Crystal & Symmetry & System & Functional & Remark & Result \\
\hline
CsLiCd$_3$O$_4$ & Cm & (010) surface plane, 7.5 Å thin film & PBEsol+D3(BJ) & - & EA 3.50 eV \\
TiSnTaSe$_6$ & P3m1 & Al replacing Sn (AlSn), 1/4 substitution & LDA & doubtful: it includes the strain energy of another functional's geometry & ΔE$_{sub}$ -1.42 eV \\
NbCr2Se6 & C2/m & sheet, 2 layers & r2SCAN & - & magnetization M 0.58 μB per atom \\
Ca2Ir4ZnP3 & P-4m2 & neutral P vacancy (5-fold site), 30-atom cell & r2SCAN & - & DOS within ~0.4 eV of E$_F$ 0.321 states/eV per atom \\
Ni$_5$InP & P4/mmm & As replacing P (AsP), 1/4 substitution & PBEsol & doubtful: the average over energy may be far from the value at the Fermi level itself, and can even change the other way & DOS within ~0.4 eV of E$_F$ 0.432 states/eV per atom \\
Au$_4$GaSnSb$_2$ & I4/mmm & (100) surface plane, 14.0 Å thin film & r2SCAN & - & E$_{vac}$ − E$_F$ 4.55 eV \\
WZrSe$_3$Te & P$\bar{3}$m1 & - & SCAN & - & DOS within ~0.4 eV of E$_F$ 0.237 states/eV per atom \\
CuGe$_2$P$_3$ & Imm2 & (100) surface plane, 7.6 Å thin film & SevenNet-l3i5 (machine-learned potential) & - & surface energy per unit area 0.64 J/m^2 \\
ZrRuIrAl & F$\bar{4}$3m & (110) surface plane, 8.8 Å thin film & vdW-DF3-opt1 & - & E$_{vac}$ − E$_F$ 4.48 eV \\
Pb$_2$SnSTe$_2$ & P3m1 & (11$\bar{2}$0) surface plane, 11.0 Å thin film & r2SCAN+rVV10+SOC & - & surface energy per unit area 0.42 J/m^2 \\
Sr3SSe2 & Immm & (010) surface, 9.2 Å film & BLYP & - & valence band maximum below the vacuum level 4.22 eV \\
La$_2$Pd$_3$CuAl$_4$ & P$\bar{4}$m2 & - & r2SCAN+rVV10 & - & DOS within ~0.4 eV of E$_F$ 0.672 states/eV per atom \\